Calculated properties

Within TASK on r2SCAN geometries, Zn2SnO4 (P4122) with 25% Ge substitution for Sn (3.1×10²¹ cm⁻³) (periodically doped with neutral impurities, r2SCAN cell parameters from before doping, excluding SOC) (remark: not checked against measurements) is found to have a doping-induced shift of the lowest VBM-derived level of -0.030 eV, a weight of the lowest split VBM level in the spectral function of 20 %, an energy shift upon doping of the second-lowest component of the split valence band maximum of 0.028 eV, a spectral weight of the second-lowest VBM-derived level of 51 %, a doping shift of the third-lowest level of the split valence-band edge of 0.090 eV and a spectral weight of the third-lowest component of the split valence band edge of 26 %.
Within r2SCAN, an O atom (bonded to 1 In, 1 Ga and 1 Zn; 3.73 Å from the defect) at interstitial H (charge -1; as H on metal; nearest metals Zn at 1.7 Å, Zn at 1.8 Å, In at 3.0 Å, Ga at 3.0 Å and In at 3.2 Å) in amorphous 2:1:2 indium-gallium-zinc oxide (remark: not checked against measurements; a learned potential made the glass; usually not the lowest form at this charge; without the cell's charged background, about 0.2 eV higher per unit of positive charge; with the core hole its sign may differ) is found to have an O 1s XPS binding energy shift (initial-state approximation) referenced to the mean of all O sites in the defect-free film of -0.59 eV and a change in the atom's initial-state O 1s binding energy on introducing the defect of -0.08 eV.
Ag randomly substituted for Ti in orthorhombic TiSi2 [Fddd] (2.9 defects per 100 lattice sites, i.e. 9% of the Ti sublattice) was studied in PBEsol, where its D_calc equals 4.34 g cm⁻³ and its relative volume difference from the pristine crystal with the same number of sites (uncertain by 0.5 percentage points or more) equals 1.0 %.
the reaction Rh(MeCp)(chd)* → Rh(MeCp)* + chd* on Rh(111) precovered with 7.6 CO per nm² (1.57 nm² cell, chd: 1,3-cyclohexadiene) was studied in RPBE//rev-vdW-DF2 (remark: the barrier may be too high, as the path starts above the reactants' lowest state; the clean surface's value is doubtful), where its transition-state destabilisation relative to the clean surface, both energies referenced to the gas (positive = less stable) equals 0.73 eV.
TS2 of In-As bond cleavage in the InAs model cluster In(OH)2(H2O)-AsH2 under aqueous acid hydrolysis with H3O⁺ (3 further explicit waters, etchant at 1 mol/L, hydrolysis; at this point: In-As breaks) was studied in B3LYP-D4/C-PCM, where its imaginary frequency (absolute value) equals 42 cm^-1.
N incorporated on the O sublattice (N_O) in tetragonal ZrSiO4 [I41/amd] (overall spin moment 1 μB when the defect charge is 0, 0 μB when it is -1) was studied in HSE06, where its mass-weighted lattice relaxation ΔQ between the 0 and -1 charge states equals 2.09 amu^½ Å and its largest atom displacement on changing charge state, 0/-1 equals 0.14 Å.
Within r2SCAN+rVV10, a surface O atom (bonded to Ga, and to Zr of the adsorbate; 0.1 Å above the adsorbate-free surface's top heavy atom) beside the adsorbed product of the step O-H* + O-Zr(NEtMe)3* → (O)2Zr(NEtMe)2* + HNEtMe (earlier: Zr(NEtMe)4 binds at O-H and loses NEtMe as HNEtMe) on amorphous InGaZnO4 with 6.9 OH groups/nm² (adsorption density 0.86 nm⁻²) (remark: one small patch, and a learned potential made the glass; the surface is metastable, as it has a lower form; the product may have lower forms) is found to have an O–Ga bond length of 1.79 Å and a surface–adsorbate O–Zr bond length of 1.95 Å.
Within r2SCAN molecular dynamics, the recoil ejection of C from the surface of bare 4H-SiC(11-20) (momentum imparted along the outward normal to C lying 1.56 Å below the uppermost atom and held to the surface by 4 C-Si bonds, 1.07 nm² surface cell at 0 K) (remark: not checked against measurements; it probably has to squeeze past another atom; a weaker kick sends it skimming sideways, and might free it in the end; from the kinematics of one elastic head-on hit from behind, so not a sputtering threshold) is found to have a minimum incident He ion energy to reach the recoil threshold of 23.1 eV, a minimum incident Ne ion energy to reach the recoil threshold of 18.5 eV, a minimum incident Ar ion energy to reach the recoil threshold of 24.3 eV, a minimum incident Kr ion energy to reach the recoil threshold of 39.5 eV, a minimum incident Xe ion energy to reach the recoil threshold of 56.3 eV and an incident e⁻ energy at the onset of ejection by direct momentum transfer of 87.3 keV.
Within harmonic transition-state theory on rev-vdW-DF2, the reaction Ru(C2H5)Cp(CO)2* + O* → Ru(C2H5)Cp(CO)* + CO2* on Ru(10-15) precovered with 5.9 O per nm² (A = 1.69 nm²) (remark: this method missed its lab check on clean surfaces' barriers; the layer rearranges into a higher form than its reference, and a lower one may exist; the barrier may be far too high, as the path may not begin at the reactant's lowest pose; the search may have missed a lower arrangement of the layer; the barrier may be too low, as DFT didn't follow the whole path; DFT didn't follow the whole path; may be too fast, as any rise to the separated fragments isn't counted) is found to have a 200 °C forward rate constant per site at unit coverages, log10(k/s⁻¹) of -1.3, a 300 °C forward rate constant per site at unit coverages, log10(k/s⁻¹) of 1.2 and a 400 °C forward rate constant per site at unit coverages, log10(k/s⁻¹) of 2.9.
trisilylamine adsorbed on α-cristobalite SiO2(101) with 4.9 F per nm² (not dissociated, surface concentration 0.61E14 cm-2) was studied in r2SCAN+rVV10, where its adsorbate net charge from Bader analysis equals 0.04 e and its E_vac(after adsorption) − E_vac(before adsorption) equals -0.08 eV.
Sr on Ge's site in Ge4SeS3 [P-1] (an ordered alloy, on the 2i site with 3 S neighbours at a mean 2.44 Å, with the pure elements as reservoirs) was studied in HSE06 (remark: not checked against measurements), where its formation energy (E_F = E_g/2) equals -3.73 eV, its energetically most favorable charge state, Fermi level halfway between VBM and CBM equals 0.00 e and its formation energy in the 0 charge state with the Fermi level at the valence band maximum equals -3.73 eV.
Within HSE06, N incorporated on the O sublattice complexed with S incorporated on the O sublattice (N_O–S_O) in wurtzite ZnO [P63mc] (charge +2, spin 1/2, about C1 symmetry, nucleus: Zn with 3 O at 1.91 to 1.95 Å and 1 S at 2.38 Å, 3.3 Å from the atom with the most spin) is found to have a ⁶⁷Zn quadrupolar coupling constant C_Q of 35.8 MHz, an electric field gradient asymmetry parameter of 0.10, a spin density integrated over the atom's Voronoi cell of 0.023 electrons, an atomic s spin population ρ_s (PAW sphere) of -0.001 electrons, an integrated p spin density inside the atomic PAW sphere of 0.007 electrons and a d-orbital spin population in the atom's PAW sphere of 0.011 electrons.
In incorporated on the Hf sublattice complexed with Ta incorporated on the Hf sublattice (In_Hf–Ta_Hf) in monoclinic HfO2 [P21/c] (charge -1, spin 1/2, about C1 symmetry, nucleus: O with 3 Hf at 2.16 to 2.25 Å and 1 Ta at 2.17 Å, 2.17 Å from the atom with the most spin) was studied in HSE06, where its ¹⁷O A_iso equals 1.39 MHz, its axial component of the ¹⁷O hyperfine tensor, (A∥ − A_iso)/2 equals -3.96 MHz, its C_Q(¹⁷O) equals -1.06 MHz, its electric field gradient asymmetry parameter equals 0.55, its spin density integrated over the atom's Voronoi cell equals 0.041 electrons and its integrated p spin density inside the atomic PAW sphere equals 0.009 electrons.
Within r2SCAN, a Ga atom (bonded to 5 O; 3.57 Å from the defect) at interstitial H (charge -1; as H on metal; nearest metals Ga at 1.5 Å, Zn at 2.1 Å, Ga at 2.5 Å, Ga at 2.8 Å and Ga at 2.9 Å) in amorphous Ga-Zn-O with Ga:Zn = 5:1 (remark: such values missed their lab check; a learned potential made the glass; usually not the lowest form at this charge) is found to have a ⁷¹Ga quadrupole coupling constant (C_Q) of -17.5 MHz and a quadrupolar asymmetry parameter η_Q of 0.29.
Within transition-state theory on r2SCAN+rVV10, the reaction Si-N + HCl → Si-Cl + H-N of one molecule with one Si-N bond in amorphous hydrogenated silicon carbonitride (a-SiCN:H) containing 21 at.% hydrogen (Si46N32C26H28 model) (one site picked for a low product, d(Si–N) = 1.79 Å, CN(attacked Si) = 1 H + 3 N, CN(leaving N) = 3 Si, ∠Si–N–Si = 89° and 120° to this bond) (remark: not checked against measurements; the glass is a bond-switching model; the highest of 2 saddles; no tunnelling or back reaction) is found to have a pre-exponential factor including the ZPE term at 25 °C (log10 of the value in s⁻¹) of 13.2, a pre-exponential factor including the ZPE term at 400 °C (log10 of the value in s⁻¹) of 12.8 and a pre-exponential factor including the ZPE term at 900 °C (log10 of the value in s⁻¹) of 12.7.
Nb_Ta substitutional defect in amorphous Ni50Ta50 (average over sites) was studied in r2SCAN (remark: not checked against measurements; a learned potential made the glass; only 2 sites gave a value), where its formation energy of the substitutional atom, bulk Nb and Ta references equals 0.03 eV.
An O atom (bonded to 3 In; 2.80 Å from the defect) at interstitial H (charge -1; as a hydroxyl; nearest metals Zn at 2.3 Å, Zn at 2.4 Å, In at 2.6 Å, Ga at 2.6 Å and Ga at 2.7 Å) in amorphous 2:3:1 indium-gallium-zinc oxide was studied in r2SCAN (remark: such values missed their lab check; a learned potential made the glass; metals trap two of the electrons, and in HSE06 such forms are almost never as stable as charge +1; includes a lasting rearrangement of the glass), where its C_Q(¹⁷O) equals 4.86 MHz and its quadrupolar asymmetry parameter η_Q equals 0.17.
An F atom (bonded to Ta, and to Si of the surface) of intact adsorbed TaF5 on clean NiSi(010) slab (Miller indices referred to the Pnma cell with b shortest) (adsorption density 0.89 nm⁻²) was studied in r2SCAN ΔSCF on r2SCAN+rVV10 geometries (remark: its lab check passed, but had no case like this; the thin slab distorts; the surface is metastable, as it has a lower form; partly dissociated, with a bond stretched by over 18%; at best metastable, as a reacted form is lower), where its F 1s core-level binding energy (CLBE, Fermi-level reference, aligned to one measured peak) equals 686.11 eV.
Within r2SCAN on HSE06 geometries, Mg incorporated on the Hf sublattice complexed with W incorporated on the Hf sublattice (Mg_Hf–W_Hf) in ordered Hf0.5Zr0.5O2 [Pc] (polar orthorhombic phase, Hf and Zr in alternate (001) planes, charge -2, spin 1, about C1 symmetry, nucleus: O with 1 W at 2.09 Å, 2 Zr at 2.16 to 2.25 Å and 1 Hf at 2.24 Å, 2.09 Å from the atom with the most spin) (remark: in a test radical the isotropic part was over 25% off the all-electron value) is found to have a ¹⁷O A_iso of -2.19 MHz and an axial component of the ¹⁷O hyperfine tensor, (A∥ − A_iso)/2 of 1.65 MHz.
an O vacancy near the interface of amorphous Al2O3 on single-layer MoS2 (interface 1, 5.2 Å into a-Al2O3, site CN = 3 (Al), ε_F at VBM of ML-MoS2, μ set by the O2 molecule) was studied in r2SCAN+rVV10 (remark: one site in one model; not converged with the cell's size; a lower structure may be missing; not checked against measurements), where its ΔE_f, charge state +2 equals 0.70 eV.
the reaction Ni(CH3N(CH3)CH2C(CH3)O)(dmap)* → Ni(dmap)* + CH3N(CH3)CH2C(CH3)O* on Ni(111) (dmap: 1-dimethylamino-2-propoxide) was studied in optB88-vdW//rev-vdW-DF2 (remark: this method puts whole depositions too far uphill), where its reaction energy E_rxn, non-interacting separate adsorbates equals 0.16 eV.
gaseous WHEt5 (name: pentaethylhydridotungsten) was studied in ωB97M-V//ωB97X-D3(BJ), where its energy change on relaxation and rearrangement of the cation after vertical ionization equals -2.84 eV and its anion relaxation energy, E(rearranged minimum) − E(neutral geometry) equals -0.72 eV.
Within PBEsol on r2SCAN geometries, interstitially incorporated Co in amorphous AlN (net charge +1, mean of the cells) (remark: not checked against measurements; a learned potential made the glass; a saddle is unconfirmed) is found to have an E_m (10 Å, from lowest-energy site) of 2.36 eV.
Within rev-vdW-DF2, a 3-atom Mg cluster on monolayer MoSe2 (unreacted with the surface) (remark: the same calculation in r2SCAN+rVV10 missed its lab check) is found to have a flat-lying to heaped or upright conversion energy of 0.44 eV.
Interstitial H (charge 0; as H on metal; nearest metals Zn at 1.8 Å, In at 2.2 Å, In at 2.8 Å, In at 3.0 Å and Zn at 3.1 Å) in amorphous In-Zn oxide (In:Zn = 5:1) was studied in LAK on r2SCAN geometries (remark: not checked against measurements; a learned potential made the glass; the structure isn't a minimum in HSE06; this form is never the stable one in HSE06), where its rms EPR linewidth ΔB_rms (whole pattern, In, Ga and H hyperfine structure) equals 25.6 mT, its square root of the second central moment of the full EPR spectrum due to In, Ga and H hyperfine interactions without the nucleus contributing most equals 13.9 mT and its spin-density participation ratio normalised to a cell of about 170 atoms equals 0.032.
Within PBEsol, Mg-doped m-HfO2 (space group P21/c), 3.12 cat.% Mg, with 1.56% compensating and 1.56% uncompensated vacancies on the O sites (0 GPa, Hf31MgO62 quasirandom supercell, single configuration) (remark: not checked against measurements) is found to have an ε_r^S (static, mean) of 18.0, a mean optical dielectric constant of 5.05, a lowest principal static κ at fixed strain of 15.0, an intermediate principal static dielectric constant (strain-clamped) of 18.7 and a maximum principal value of the clamped static dielectric tensor (constant strain) of 20.4.
Within r2SCAN+rVV10, the band of the Hf-Cl stretch of Cl bonded to Hf (one mode per cell) at the reacting site before the step O-H* + (O)2HfCl2* → (O)3HfCl* + HCl (earlier: HfCl4 binds at O-H and loses Cl as HCl, then the grafted group loses Cl as HCl to another O-H) on hydroxylated α-Al2O3(0001) (15.3 bridging OH/nm²) (simulation cell of 1.4 nm²) is found to have an average bond length for the stretching mode of 2.408 Å and a bond-projected interatomic force constant in Cartesian coordinates of 10.0 eV/Å².
Nb incorporated on the Zr sublattice complexed with Si incorporated on the Zr sublattice (Nb_Zr–Si_Zr) in monoclinic ZrO2 (charge +1, atom: Si with 4 O at 1.64 to 1.71 Å, part of the defect) was studied in r2SCAN ΔSCF (remark: such values missed their lab check; the frozen core may make Si's shifts 10 to 20% too large), where its Si 2p core-level binding energy shift relative to substitutional Si on the Zr site in charge state 0 equals 0.03 eV, its initial-state contribution to the Si 2p core-level shift relative to substitutional Si on the Zr site in charge state 0 equals 0.01 eV and its core-hole screening contribution to the Si 2p binding-energy shift with respect to substitutional Si_Zr with charge 0 equals 0.02 eV.
Sn incorporated on the Al sublattice (Sn_Al) in wurtzite AlN (charge 0, spin 1/2, about Cs symmetry, nucleus: Al with 4 N at 1.89 to 1.90 Å, 5.22 Å from the atom with the most spin) was studied in HSE06 (remark: this charge is never the stable one; rough, as it's sensitive to the k-mesh; the isotropic part lacks core polarization), where its isotropic hyperfine parameter a for ²⁷Al equals 9.93 MHz and its ²⁷Al anisotropic hyperfine constant b (A∥ = a + 2b) equals 0.32 MHz.
Cu substituting for Ru at the coincidence interface of RuAl(110) with O-terminated α-quartz SiO2(0001) (substituting on the most open Ru site, one solute atom per 1.26 nm², matched at 10:6 surface cells, rotated by 0°, SiO2 strained by 1.1% and -1%) was studied in r2SCAN (remark: not checked against measurements; an idealized interface, with no sites tried inside the SiO2; the partner has distorted; may not be fully relaxed; the host has moments that may be an artifact; the interface was relaxed in a higher electronic state), where its segregation energy from substitutional solution in the RuAl bulk (negative when the solute is bound) equals -0.96 eV.
The reaction P-O + HCl → P-Cl + H-O of one molecule with one P-O bond in borophosphosilicate glass (BPSG) with 3 B and 2 P atoms per 14 Si atoms (Si28B6P4O75 cell) (single representative site, bond length 1.57 Å, bond angle 123° at the leaving O, nearest neighbors 4 O for the attacked P and 1 P and 1 Si for the leaving O) was studied in r2SCAN on r2SCAN+rVV10 geometries (remark: not checked against measurements; the glass is a bond-switching model), where its reactant complex energy with respect to the isolated molecule and the empty glass equals -0.24 eV.
tetragonal P42/nmc Hf0.5Zr0.5O2 co-doped with Y on 12.5% of cation sites and F on 6.25% of anion sites (0 GPa, Hf14Zr14Y4O60F4 quasirandom supercell, single configuration) was studied in LDA (remark: not checked against measurements; the cell is held, and may deform if free), where its mean optical dielectric constant equals 5.12.